First-principles data

Y2Bi2O7 (Cm)
functional: DFT-r2SCAN
shortest Bi–O bond length: 2.05 angstrom
shortest Y–O bond length: 2.20 angstrom